Crystal, Case, Theory, Length of the new Al-O bond in the product [Å]
α-cristobalite SiO2(101) surface with 4.9 single silanol groups/nm², "reaction O-H* + Al(OiPr)3 → O-Al(OiPr)2* + iPrOH (first ligand exchange), computational cell spanning 1.63 nm^2", r2SCAN+rVV10, 1.72